First-principles data

| formula | symmetry | method | result |
|---|---|---|---|
| orthorhombic KCN | Pmmn | r2SCAN meta-GGA | magnetic moment per atom 0.00 Bohr magnetons per atom |
| La₃YTe₆ | R3 | r2SCAN+rVV10 | shear modulus 11 GPa; modulus of elasticity in tension 30 GPa |
| MoB₂O₆ | P-1 | r2SCAN meta-GGA | cell volume per atom 12.4 Å^3/atom |
| Nb₅Te | Cmmm | r2SCAN meta-GGA | ΔE_f -0.10 eV per atom |
| Mn3In2Te3O18 | R32 | r2SCAN meta-GGA | ΔE_f -1.50 eV per atom |
| BeNiO3 | R-3 | r2SCAN+rVV10 | ΔE_f -1.60 eV per atom |
| (110) Mg₃ZnO₄ surface | Pm-3m | r2SCAN meta-GGA | surface energy σ 1.61 J m-2 |
| La15Cu16AuO48 | Cm | r2SCAN+U | shear modulus 74 GPa; modulus of elasticity in tension 192 GPa |